Simulation summary

Crystal	Space group	Method	Result
AgZnSb	C2/m, no. 12	r2SCAN	Sb-site V_zz -10.3 ×10²¹ V/m²; EFG asymmetry parameter η at the Sb site 0.12; Sb quadrupolar coupling magnitude 136 MHz; highest nuclear quadrupole resonance frequency of antimony 40.6 MHz
PdVSe4	C2/m, no. 12	r2SCAN+rVV10	V-site V_zz 3.43 ×10²¹ V/m²; EFG asymmetry parameter η at the V site 0.78; V quadrupolar coupling magnitude 4.31 MHz; highest nuclear quadrupole resonance frequency of vanadium 0.862 MHz